First-principles data

Calculations on V6C5 (P3112) with DFT-r2SCAN yield a ΔHf of -0.66 eV atom⁻¹.
Calculations on Ruddlesden-Popper Ba2O4Zr with DFT-r2SCAN yield a ΔHf of -3.39 eV atom⁻¹.